[r2SCAN+U] trigonal SrMoAsO6 (No. 149): O 2p electron count per atom (filled states) = 4.9, mean energy of the filled oxygen 2p states measured from the valence band edge = -3.63 eV